crystal & case & theory & remark & closest bonding distance of adsorbate H to surface Rh [angstrom] \\
\hline
H2 adsorbed on bare Rh(111) & coverage 1.01 per nm², intact & RPBE & partly dissociated, with a bond stretched by over 18%; at best metastable, as a reacted form is lower in r2SCAN+rVV10 & 1.67 \\